First-principles data

According to r²SCAN, one carbon atom introduced into the amorphous Ta$_{50}$Si$_{20}$N$_{30}$ structure (in one cell, at the highest saddle of the easiest endless path, with nearby atoms Ta 1.98, Si 1.99, Ta 2.05, Ta 2.23 Å away, without zero-point energy) (remark: not checked against measurements; for H in metallic glasses such barriers are mostly above the measured ones; a learned potential made the glass) has a Q$_{perm}$ per atom, from diamond of 2.00 eV and an activation energy of the diffusion coefficient of 2.65 eV.
According to r²SCAN, an extra Ar atom in amorphous TaN (in one cell, at the highest saddle of the easiest endless path, with nearby atoms Ta 2.41, Ta 2.43, N 2.45, Ta 2.47, N 2.48, N 2.56, Ta 2.57, N 2.60 Å away, without zero-point energy) (remark: not checked against measurements; a saddle's energy may be too low, if the glass itself settled; for H in metallic glasses such barriers are mostly above the measured ones; a learned potential made the glass) has a permeation activation energy per atom relative to Ar gas of 8.68 eV and an activation energy of the diffusion coefficient of 5.34 eV.